Computed values

compound  symmetry  system  functional  superconducting temperature by anisotropic Eliashberg theory in r2SCAN, with any correction for spin-orbit coupling [K]
trigonal Ti4Al2CO  No. 164  -  anisotropic Eliashberg theory in r2SCAN  0.9
monoclinic ScNb5C6  No. 12  spin-orbit: if heavy  anisotropic Eliashberg theory in r2SCAN  7.9
hexagonal NaLi2C12  No. 191  spin-orbit: if heavy  anisotropic Eliashberg theory in r2SCAN  1.2
cubic YPd3S4  No. 223  spin-orbit: if heavy  anisotropic Eliashberg theory in r2SCAN  2.2